Computed values

Crystal	Space group	Case	Method	Remark	Result	expt.
ZrNbO4 (zirconium niobium oxide)	P21, no. 4	-	SevenNet-0 (machine-learned potential)	without LO-TO splitting	highest phonon wavenumber at q = 0 (without LO–TO splitting) 576 cm^-1	-
CdNiCl4 (cadmium nickel chloride)	C2/m, no. 12	ε_[010] = -2.4%, uniaxial	rVV10	-	computed band-gap energy 1.3 eV	-
Sb2SeTe2	-	sheet, -0.75% uniaxial strain along a shortest lattice vector	PBE0@PBE	-	computed band-gap energy 1.7 eV	-
intermetallic Cu3Bi	Fm-3m, no. 225	-	PET-MAD-S 1.6 (machine-learned potential)	without LO-TO splitting	highest phonon wavenumber at q = 0 (without LO–TO splitting) 125 cm^-1	-
BaPbO3	Imma	-	HSE06@PBE	-	computed lowest direct bandgap 0.502 eV	-
K2NaCr3F12 (potassium sodium chromium fluoride)	R-3m, no. 166	-	PBE+U	-	E_f -3.1 eV/atom	-
Fe2PtPd	I4/mmm	-	optB88-vdW	-	total magnetic moment per atom 1.7 μ_B/atom	-
Ge2SnN4	R3m	-	PET-OMAD-S (machine-learned potential)	-	bulk modulus B_0 200 GPa	-
intermetallic Ta3NbNi8	P3m1, no. 156	+3% shear deformation between [0001] and [1-100]	r²SCAN	-	computed band-gap energy 0.0 eV	-
MgHfAgTl	F-43m	-	PBE	-	a 6.952 Å; D_calc 10.18 g/cm^3; average nearest-neighbor distance 3.010 Å	-
β-tin Ge	I41/amd	-	PBE	-	density of states within about 0.2 eV of the Fermi energy 0.411 states/eV per atom; ⟨v_F⟩ 13.39 10⁵ m/s; energy per atom referenced to the P63/mmc structure 210.8 meV per atom	-
PbSi4Ge5	I-4m2, no. 119	(001) biaxial strain, ε = -2%	PET-OMAD-S (machine-learned potential)	-	E_strained − E_unstrained 5.745 meV per atom; mean in-plane stress σ_∥ (positive = tensile) -2.098 GPa	-
LiNbO3	C2/m	-	HSE06@PBE	-	computed lowest direct bandgap 5.715 eV	LiNbO3 (R3c): smallest direct gap 3.9 eV (single crystal, 298 K, direct transition)
Al4SbAs3	P-43m, no. 215	-	PBE+D3	-	mean atomic volume 25 A^3/atom	-
Y2O3 (yttrium oxide)	P21/m, no. 11	-	r²SCAN	-	D_calc 5.471 g/cm^3; average nearest-neighbor distance 2.254 Å; a 9.102 Å; unit-cell edge length b 3.384 Å; c-axis length 9.282 Å; β angle of the conventional unit cell 106.5 degrees	Y2O3 (bcc, Ia-3): density 5.03 g/cm³
Ni6BGa2	P-62m, no. 189	-	r²SCAN	-	DOS at E_F 0.622 states/eV per atom	-
La3YTi4O12 (lanthanum yttrium titanium oxide)	Im-3m, no. 229	-	PBEsol	-	E_f -3.3 eV/atom	-
In4AlAs5 (indium aluminum arsenide)	I-4m2, no. 119	ε_[100] = -2.4%, uniaxial	PBEsol	-	c-axis length 30.34 Å; D_calc 5.343 g/cm^3; average nearest-neighbor distance 2.573 Å; minimum first-shell coordination distance d_min of As 2.476 Å; maximum distance from As to its first-shell neighbors 2.630 Å; average lateral strain 0.679 %	-
InAl5As6	P31m	-	PBE	without LO-TO splitting	highest phonon wavenumber at q = 0 (without LO–TO splitting) 348 cm^-1	-
tetragonal Mn2Sb	-	uniaxially strained by +3% along [001], zero transverse strain	PBEsol	-	computed band-gap energy 0.0 eV	-
Hf3SnO8 (hafnium tin oxide)	Amm2, no. 38	-	PBEsol	without LO-TO splitting	highest phonon wavenumber at q = 0 (without LO–TO splitting) 693 cm^-1	-
B3 AlP	-	(111)-plane biaxial strain: +3%, cell clamped out of plane	revPBE	-	computed band-gap energy 1.6 eV	unstrained AlP (cubic, F-43m): band gap 2.42 eV
stannite SnCdCu2Se4	I-42m, no. 121	-	r²SCAN	-	a 5.856 Å; c-axis length 11.47 Å; D_calc 5.691 g/cm^3; average nearest-neighbor distance 2.473 Å; minimum first-shell coordination distance d_min of Sn 2.584 Å; maximum distance from Sn to its first-shell neighbors 2.584 Å	a = 5.826 Å (tetragonal), density 5.75 g/cm³ (tetragonal, experimental density)
intermetallic SrFe2Bi2	I4/mmm, no. 139	-	SevenNet-0 (machine-learned potential)	-	E_f 0.0 eV/atom	-